Simulation summary

Ti6IrBi in Pm-3, no. 200, biaxially strained by +1.5% in the (001) plane, cell otherwise fixed; r2SCAN; softest optical mode frequency at q = 0 (negative if unstable): 90.09 cm-1
TaPt2SSe5 in P3m1, no. 156, P = 1 GPa; rVV10; softest optical mode frequency at q = 0 (negative if unstable): 24.43 cm-1
TlAlSSe in Pm, no. 6; PET-MAD-S 1.6+D3(BJ) (machine-learned potential); softest optical mode frequency at q = 0 (negative if unstable): 33.18 cm-1
SrMgCu2Zn2 in P-3m1; LDA; softest optical mode frequency at q = 0 (negative if unstable): 97.11 cm-1
chalcopyrite AgAlSe2, ε_[001] = +2%, uniaxial; PET-OMat-S (machine-learned potential); softest optical mode frequency at q = 0 (negative if unstable): 27.62 cm-1
SrNiSnGe2 in I4mm, no. 107; PBEsol; softest optical mode frequency at q = 0 (negative if unstable): 81.18 cm-1; basal-plane resistivity due to electron-phonon scattering at 300 K: 15.00 μΩ-cm; ρ_c (phonon-limited, 300 K): 25.88 μΩ-cm; e-ph coupling constant: 0.386; mean free path l_e of conduction electrons at 300 K: 8.785 nm
Sr2GeO4 in Ama2, -3% biaxial strain in the (010) plane, other dimensions held; PBEsol; softest optical mode frequency at q = 0 (negative if unstable): 87.54 cm-1; ε_∞ (isotropic average): 3.514; long-wavelength refractive index n_∞ averaged over polarisation directions: 1.875
Zr3S2Se4 in P-3m1, no. 164, (0001)-plane biaxial strain: +1%; GFN1-xTB (tight binding) (remark: doubtful: it relaxed to a cell whose proportions differ from the given one's by over 8%); softest optical mode frequency at q = 0 (negative if unstable): 19.13 cm-1
Th3Te3H3IBr2 in Cm, no. 8, with the lattice vectors of Th3Se3H3IBr2; r²SCAN+D3(BJ); softest optical mode frequency at q = 0 (negative if unstable): 57.54 cm-1
AlBrI2 in P-1, no. 2; BEEF-vdW; softest optical mode frequency at q = 0 (negative if unstable): 18.37 cm-1
MoNi in P2_1/m, no. 11; PBEsol; softest optical mode frequency at q = 0 (negative if unstable): 116.7 cm-1; e-ph coupling constant: 0.510; mean free path l_e of conduction electrons at 300 K: 4.375 nm
Nb2CuCS2 in P3m1, at 2.5 GPa; SevenNet-0 (machine-learned potential); softest optical mode frequency at q = 0 (negative if unstable): 75.50 cm-1
FrInSe2 in R-3m; r2SCAN; softest optical mode frequency at q = 0 (negative if unstable): 42.60 cm-1; ε_∞ (isotropic average): 6.429; long-wavelength refractive index n_∞ averaged over polarisation directions: 2.536
PtS2Cl6 in P-1; rVV10; softest optical mode frequency at q = 0 (negative if unstable): 59.26 cm-1
LaScPt2 in Amm2, no. 38, with the lattice vectors of LaYPt2; PBEsol; softest optical mode frequency at q = 0 (negative if unstable): 43.72 cm-1
ZrTiTe4 in C2/m, no. 12; LDA; softest optical mode frequency at q = 0 (negative if unstable): 76.84 cm-1
GeClBr in C2/m, no. 12, P = 1 GPa; rVV10; softest optical mode frequency at q = 0 (negative if unstable): 47.22 cm-1
Li2Pb2PSb in R3m; PBEsol; softest optical mode frequency at q = 0 (negative if unstable): 13.83 cm-1
V5Au in Cmmm, no. 65; r2SCAN; softest optical mode frequency at q = 0 (negative if unstable): 118.6 cm-1
Ga3AlPAs3 in P3m1, no. 156; HSE06; softest optical mode frequency at q = 0 (negative if unstable): 53.25 cm-1
VNi in P2_1/m, no. 11, ε_[010] = -1.6%, uniaxial; r2SCAN; softest optical mode frequency at q = 0 (negative if unstable): 137.4 cm-1
Ba2YAgO4 in P4/mmm, no. 123; PBEsol; softest optical mode frequency at q = 0 (negative if unstable): -44.76 cm-1; ε_∞ (isotropic average): 4.507; long-wavelength refractive index n_∞ averaged over polarisation directions: 2.123; signed birefringence (n_ε − n_ω): 0.072
W2SO5 in P4mm, no. 99, biaxially strained by +1.5% in the (110) plane, cell otherwise fixed; PBEsol (remark: doubtful: it relaxed to a cell whose proportions differ from the given one's by over 8%); softest optical mode frequency at q = 0 (negative if unstable): -109.8 cm-1
Ti5WCu2 in I4/mmm, no. 139; PBEsol; softest optical mode frequency at q = 0 (negative if unstable): 58.11 cm-1; basal-plane resistivity due to electron-phonon scattering at 300 K: 57.60 μΩ-cm; ρ_c (phonon-limited, 300 K): 79.78 μΩ-cm; e-ph coupling constant: 0.829; mean free path l_e of conduction electrons at 300 K: 1.639 nm